Task: estimate the RPBE//r2SCAN+rVV10 result for the reaction H2 → H* + H* on adsorbate-free (111) surface of CoSi2 whose outermost trilayer is Si-Co-Si (1.10 nm² periodic slab model) (remark: r2SCAN+rVV10 missed its lab check on barriers).
Answer: ΔE‡ (from the adsorbed state) 0.57 eV and apparent activation energy relative to the separated reactants 0.56 eV

Task: estimate the DFT-r2SCAN result for heavily nitrogen-doped 3C-SiC (F-43m, doping concentration 1.8×10²¹ cm⁻³, 3.7% Si-site substitution) (ordered doping, neutral 3m-symmetry centers, lattice parameters constrained to undoped r2SCAN values, excluding spin-orbit coupling) (remark: not checked against measurements; the valence band edge is ill-defined).
Answer: theoretical average position of the spin-majority impurity-derived gap band with respect to the valence band top 1.01 eV, theoretical onset of the in-gap majority-spin impurity band (VBM set to zero) 0.60 eV, theoretical energy above E_v of the top of the majority-spin impurity band in the band gap 1.33 eV, occupancy of the majority-spin in-gap impurity band 100 %, N character of the majority-spin in-gap impurity band 36 % and projection of the spin-up (majority) in-gap impurity band onto the atoms adjacent to N 33 %

Task: estimate the PBEsol on r2SCAN geometries result for an extra lanthanum atom in CH2-bridged organosilicate glass (SiCOH) with a CH2 bridge fraction of 0.25 (energetically preferred site of each cell, arithmetic mean over cells) (remark: not checked against measurements; the glass is a bond-switching model).
Answer: triple donor level (2+/3+) above E_v 1.45 eV, double donor level (+/2+) above E_v 1.49 eV and donor level (0/+) above E_v 4.02 eV

Task: estimate the RPBE result for Ru-site S at the commensurate RuAl(110)/TaN(0001) heterointerface, with TaN in the WC structure type and Ta-terminated (A = 1.51 nm² per solute, coincidence lattice of 6:10 surface meshes, azimuthal rotation 24.7°, TaN strained by 1.6% and -0.5%) (remark: the same calculation in r2SCAN missed its lab check; an idealized interface, with no sites tried inside the TaN; the conductor would break within itself first).
Answer: Rice-Wang embrittlement energy per solute atom, signed negative for embrittlers and positive for cohesion enhancers, solute ending up on the RuAl fracture surface -1.36 eV

Task: estimate the ωB97M-V//ωB97X-D3(BJ) result for the gas-phase dissociative electron attachment e⁻ + FeBr(CO)3 → Fe(CO)3 + Br⁻ (remark: not checked against measurements; a ground state's spin is unsure).
Answer: thermochemical threshold at 0 K -0.16 eV

Q: What does scalar-relativistic r2SCAN give for a free pair of neutral carbon and molybdenum atoms (lowest-lying state found, unrestricted orbitals)?
A: The expectation value of the total spin-squared operator S² at r = 0.125 Å is 0.00, the expectation value of the total spin-squared operator S² at r = 0.15 Å is 0.00, the expectation value of the total spin-squared operator S² at r = 0.2 Å is 0.00, the expectation value of the total spin-squared operator S² at r = 0.25 Å is 0.00, the expectation value of the total spin-squared operator S² at r = 0.3 Å is 0.00 and the expectation value of the total spin-squared operator S² at r = 0.35 Å is 0.00.

Q: What does LAK on r2SCAN geometries give for an O atom (bonded to 4 In; 2.60 Å from the defect) at interstitial H (charge -1; as H on metal; nearest metals In at 1.8 Å, In at 2.0 Å, In at 2.2 Å, In at 3.0 Å and In at 3.4 Å) in amorphous form of In2O3 (remark: such values missed their lab check; a learned potential made the glass; usually not the lowest form at this charge; includes a lasting rearrangement of the glass)?
A: The C_Q(¹⁷O) is -1.10 MHz.

Task: estimate the r2SCAN-D4/SMD//B3LYP-D4 result for the aqueous cleavage of the Si-O bond of Si(OSiH3)2(CH3)-OSiH3 (a cluster model of a low-k organosilicate) by water (helped by NH4⁺) (3 additional explicit water molecules, 1 M etchant, associative mechanism) (remark: this method missed its lab check; the change with temperature is unreliable).
Answer: log10 of the Eyring rate constant per bond (s⁻¹) at 80 °C and 1 M etchant -4.6

Q: What does r2SCAN molecular dynamics give for the recoil ejection of TiF from the surface of initially bare TiN(100), then modified (added F: 5.6 per nm²) (kick along the outward normal to the group TiF as a whole, which has 5 Ti-N bonds to the surface and whose Ti lies 1.79 Å below the highest atom, 0.71 nm² cell at 0 K, one trajectory after a recoil of 8.993 eV)?
A: The attractive force drawing TiF back to the surface after 120.88 fs is 0.34 eV/Å.

Q: What does ωB97M-V/C-PCM//B3LYP-D4 give for the H2SO4-induced splitting of the Si–N bond in a water-solvated silicon nitride cluster (Si(NH2)3-NHSiH3) (associative reaction path, 1 M etchant as a preformed complex, 3 added explicit waters) (remark: this method missed its lab check; probably overstates the barrier, as another protonated group would leave first; ωB97M-V's Si-N barriers are far below those from measured etch rates)?
A: The activation free energy at 25 °C (largest rise from the reactants or any earlier minimum) is 60.7 kJ/mol and the log10 of the Eyring rate constant per bond (s⁻¹) at 25 °C and 1 M preassociated etchant is 2.2.

Q: What does CCSD(T)//PBE0-D3(BJ) give for the gas-phase reaction SiH3(NEt2) → SiH2 + HNEt2 (remark: not checked against measurements)?
A: The one-step activation enthalpy at 298 K is 272.2 kJ/mol.

Q: What does optB88-vdW//rev-vdW-DF2 give for the reaction IrCp(CO)2* → Ir(cyclo[CCHCHCHCH])(CO)2* + H* on Ir(211) (remark: the same calculation in rev-vdW-DF2 missed its lab check; it probably has a faster way to split)?
A: The E_TS − E(gas-phase reactant) is -4.03 eV.

Q: What does r2SCAN+rVV10 give for the band of the O-H stretch of hydrogen-bonded OH2 bonded to Zr (3 modes per cell) on hydroxylated (-111) face of monoclinic-phase ZrO2 with singly coordinated OH at 2.3 nm⁻², bridging OH at 2.3 nm⁻² and molecular H2O at 2.3 nm⁻² (slab model with a cell area of 1.3 nm²) (remark: such values missed their lab check in r2SCAN+rVV10)?
A: The harmonic wavenumber of the lowest mode in the band is 2912 cm⁻¹ and the harmonic vibrational frequency of the band's highest mode is 2923 cm⁻¹.

Q: What does r2SCAN ΔSCF give for a Zn atom (neighbours O at 1.94, 1.99 and 2.01 Å; H at 1.69 Å; nearest metal Zn at 2.59 Å; 1.69 Å from the defect) at interstitial H (charge -1; as H on metal; nearest metals Zn at 1.7 Å, Zn at 1.7 Å, Zn at 2.6 Å, Ga at 2.6 Å and Zn at 3.4 Å) in amorphous Ga-Zn oxide (Ga:Zn = 1:2) (remark: not checked against measurements; a learned potential made the glass; usually not the lowest form at this charge; without the cell's charged background, about 0.2 eV higher per unit of positive charge)?
A: The Zn 2p core-level shift (CLS) from the mean Zn binding energy in the pristine film is -0.37 eV.

Q: What does rev-vdW-DF2 give for CH2C(O)CHC(C)O* → CH2C(O)CHCC* + O* on Co(0001) (remark: not checked against measurements)?
A: The Δ_rE for separately adsorbed species is -0.54 eV.

Q: What does DFT-r2SCAN give for interstitial hydrogen paired with a sulfur vacancy in 2H-WS2 (P63/mmc) (2H polytype, at the measured lattice, charge +1, C3v symmetry, atom: the defect's H, with 3 W as neighbours)?
A: The Einstein frequency along the stiffest axis (all other atoms fixed) is 1105 cm⁻¹, the single-atom vibrational frequency along the axis of intermediate stiffness with all other atoms frozen is 832 cm⁻¹ and the lowest vibrational wavenumber from the single-atom partial Hessian (all other atoms frozen) is 820 cm⁻¹.